First-principles data

Crystal	Space group	System	Theory	Remark	Surface energy [J/m2]
rutile SnO2	P42/mnm	(001) surface, 8.1 Å film	optB86b-vdW	doubtful: it includes the strain energy of another functional's geometry	2.2
MoN2Nb	P-6m2	(11-20) facet, 4.4 Å film	PW91	doubtful: it includes the strain energy of another functional's geometry	2.0
C54-titanium disilicide	-	(001) facet, 10.6 Å film	DFT (r2SCAN)	-	2.0
hafnium zirconate	I4_1/a	(110) facet, 5.4 Å film	TPSS	doubtful: it includes the strain energy of another functional's geometry	1.6
CdZnSSe	R3m	(11-20) surface, 4.0 Å film	DFT (r2SCAN)	-	0.3
AlIn4P3Sb2	R3m	(11-20) facet, 8.6 Å film	PET-MAD-S 1.6+D3(BJ) (machine-learned potential)	-	0.7
CuAu-type BiNa	-	(110) facet, 12.0 Å film	PBE+D3	-	0.5
Cd3O4Zn	C2/m	(010) facet, 4.9 Å film	r2SCAN+D4	-	1.5
LiMg7	P-6m2	(11-20) facet, 7.9 Å film	DFT-PBEsol	-	0.8
α-nickel sulphide	-	(11-20) facet, 8.5 Å film	WC	doubtful: it includes the strain energy of another functional's geometry	0.6
disilver monofluoride	P-3m1	(10-10) facet, 5.0 Å film	MS2	doubtful: it includes the strain energy of another functional's geometry	0.6
GeO4Sn	P2_1/c	(001) facet, 4.9 Å film	DFT-PBEsol	-	1.3
Ge2O6Ti	C2	(001) facet, 11.6 Å film	DFT (LDA)	doubtful: it includes the strain energy of another functional's geometry	0.8
RbCd4As3	R-3m	(11-20) surface, 8.9 Å film	DFT-PBE	doubtful: it includes the strain energy of another functional's geometry	0.4
CuO2Zn	P3m1	(11-20) facet, 4.8 Å film	DFT-PBEsol	-	1.0
PbCdSSe	R3m	(11-20) surface, 10.6 Å film	PET-MAD-S 1.6 (machine-learned potential)	-	0.3
NiPdSi	F-43m	(110) surface, 9.8 Å film	DFT-PBE	-	1.3
NbP2Ta	Imm2	(010) facet, 5.0 Å film	DFT-PBEsol	-	3.0
PdPtSi2	Pmn2_1	(010) facet, 16.6 Å film	r2SCAN+rVV10	doubtful: it includes the strain energy of another functional's geometry	1.9
TiSiO4	Cmmm	(010) surface, 12.7 Å film	revPBE	doubtful: it includes the strain energy of another functional's geometry	0.6
ZrCoBi	F-43m	(110) surface, 8.8 Å film	SCAN	doubtful: it includes the strain energy of another functional's geometry	1.7
GaPRu2	P2_1	(100) facet, 9.5 Å film	DFT-PBE	-	1.9
RuCoGa2	P4/mmm	(110) surface, 8.2 Å film	DFT (r2SCAN)	doubtful: it includes the strain energy of another functional's geometry	1.8
GeO4Si	P2_1/c	(001) facet, 4.7 Å film	PBEsol+D3	doubtful: it includes the strain energy of another functional's geometry	1.5